Cu₂LaO₄ (C2/c); r2SCAN; elastic modulus c11: 201 GPa; elastic modulus c12: 117 GPa; elastic modulus c13: 119 GPa; elastic modulus c22: 357 GPa; elastic modulus c23: 122 GPa; elastic modulus c33: 192 GPa
Ag₅FrCl₆ (C2/m); r²SCAN+rVV10; formation enthalpy: -0.88 eV atom⁻¹
Zr6SnTe (Pm-3); r2SCAN; formation enthalpy: -0.41 eV atom⁻¹
FeV₂Si₂ (C2/m); r2SCAN; formation enthalpy: -0.34 eV atom⁻¹
TlBaPSe4 (P21/m); r²SCAN+rVV10 shifted to the HSE06 gap; long-wavelength limit of the optical refractive index n∞: 2.51; electronic dielectric constant: 6.32; real refractive index (589 nm): 2.73; birefringence Δn at long wavelengths: 0.079; Δn(589 nm): 0.119; direct absorption onset at α = 1 μm⁻¹: 2.52 eV
Y3Cu6Ga5 (Immm); r2SCAN; absorptive part of the interband relative permittivity at 3 eV: 11; absorptive part of the interband relative permittivity at 5 eV: 8.9
V3F10 (Pmma); r²SCAN+U; V 3d orbital occupancy per atom: 2.8; barycentre of the filled part of the V 3d band referenced to the Fermi energy: -3.27 eV; F 2p orbital occupancy per atom: 5.6; barycentre of the filled part of the F 2p band referenced to the Fermi energy: -4.94 eV
Ir2Si (Pnma); r2SCAN; distance between the nearest iridium and silicon atoms: 2.41 angstrom
UCa₂Cs₃S₆ (C2/m); r²SCAN+rVV10; net magnetization: 0.08 μ_B/atom
HoY2N3 (P-3m1); HSE06 (remark: 4f levels left out); computed Eg (direct): 1.49 eV
LiRaH3 (Pm-3m); r2SCAN; formation enthalpy: -0.56 eV atom⁻¹
Ba3SrIn (Pmma); r2SCAN; Ba 5d PDOS at EF (states/eV/Ba atom): 0.48; Sr 4d PDOS at EF (states/eV/Sr atom): 0.42; In 5s PDOS at EF (states/eV/In atom): 0.022; In 5p PDOS at EF (states/eV/In atom): 0.66